[DFT-HSE06] rhombohedral CaIn2PbCl6 [R3]: calculated largest energy gap near the Fermi level = 4.232 eV, calculated energy gap between occupied and unoccupied states = 4.232 eV
[PET-OMat-S (machine-learned potential)] RbI3 [Pnma], Cs substituting for Rb, 1 in 8: substitutional energy = -0.20 eV